DFT results

sodium cuprate(III) (NaCuO<sub>2</sub>) (C2/m) / PBEsol with ACBN0's U's / average ACBN0 Hubbard U on the p orbitals of the most electronegative anion 4.4 eV